Crystal & Symmetry & Case & Functional & Remark & Result \\
\hline
4H-SiC & - & complex formed by a Sc substitutional on Si and a Sc substitutional on Si, on the quasi-cubic site of Si and the quasi-cubic site of Si, net spin 0 μB at charge 0 and 1 μB at charge -1, in a metastable form at charge -1 & DFT-HSE06 & the spin is unsure; may be a broken-symmetry spin state & offset ΔQ of the potential energy curve minima for charge states 0 and -1 1.09 amu^½ Å; max. atomic displacement, 0/-1 0.14 angstrom \\
monoclinic HfO$_{2}$ & P2$_{1}$/c & complex formed by a C substitutional on O and a vacant O site, on the O site with 4 Hf neighbours at a mean 2.20 Å and the O site with 3 Hf neighbours at a mean 2.08 Å, net spin 1 μB at charge +1 and 0 μB at charge 0 & DD-r²SCAN & one charge is never the lowest (negative U) & offset ΔQ of the potential energy curve minima for charge states +1 and 0 3.04 amu^½ Å; max. atomic displacement, +1/0 0.11 angstrom \\
α-GaN & - & complex formed by a Ca substitutional on Ga and a P substitutional on N, net spin 0 μB at charge +3 and 1 μB at charge +2, in a metastable form at charge +2 & DFT-HSE06 & it has rearranged away from the named sites; one charge is never the lowest (negative U); the same atoms are lower as another defect & offset ΔQ of the potential energy curve minima for charge states +3 and +2 8.75 amu^½ Å; max. atomic displacement, +3/+2 0.78 angstrom \\
ZrHfO$_{4}$ & Pc & complex formed by a W substitutional on Hf and a H interstitial defect, net spin 1 μB at charge +2 and 2 μB at charge +1, in a metastable form at charge +1 & HISS & the pair isn't bound at some charges & offset ΔQ of the potential energy curve minima for charge states +2 and +1 1.58 amu^½ Å; max. atomic displacement, +2/+1 0.13 angstrom \\
β-Si$_{3}$N$_{4}$ & - & complex formed by a vacant N site and a H interstitial defect, on the N site with 3 Si neighbours at a mean 1.73 Å, net spin 1 μB at charge +1 and 0 μB at charge 0, in a metastable form at charge 0 & DFT-r2SCAN & one charge is never the lowest (negative U) & offset ΔQ of the potential energy curve minima for charge states +1 and 0 2.64 amu^½ Å; max. atomic displacement, +1/0 0.28 angstrom \\
corundum (Al$_{2}$O$_{3}$) & - & Te substitutional on O, net spin 0 μB at charge 0 and 1 μB at charge -1 & HISS & one charge is never the lowest (negative U) & offset ΔQ of the potential energy curve minima for charge states 0 and -1 6.85 amu^½ Å; max. atomic displacement, 0/-1 0.82 angstrom \\
α-quartz SiO2 & P3221 & Sn on Si's site next to interstitial H, net spin 1 μB at charge 0 and 0 μB at charge -1 & DFT-r2SCAN & it has rearranged away from the named sites & offset ΔQ of the potential energy curve minima for charge states 0 and -1 8.47 amu^½ Å; max. atomic displacement, 0/-1 0.53 angstrom \\
c-Si & - & complex formed by a substitutional As dopant and a Cl interstitial defect, net spin 0 μB at charge +2 and 1 μB at charge +1 & DFT-r2SCAN & one charge is never the lowest (negative U); the pair isn't bound at some charges & offset ΔQ of the potential energy curve minima for charge states +2 and +1 1.80 amu^½ Å; max. atomic displacement, +2/+1 0.25 angstrom \\